Calculated properties

BaS (100) deposited on trigonal GeO$_2$ (10-11) by r2SCAN+rVV10 -> minimum interfacial distance 2.21 Å
Pd (111)/Ta$_2$O$_5$ (111) (B-type pentoxide type) interface by r2SCAN+rVV10 -> interfacial distance 1.87 Å
FeB (110) deposited on AlInAs$_2$ (100) [zincblende (110)] by r2SCAN+rVV10 (remark: this method failed a lab check: work of separation) -> work of separation per unit area 1.80 J/m²
1L InSe supported on Pd (111) by r2SCAN+rVV10 -> unrelaxed work of adhesion 1.21 J/m², interlayer distance 2.25 Å, work function Φ of the contact 5.33 eV, E$_{vac}$(with sheet) − E$_{vac}$(without sheet) -0.557 eV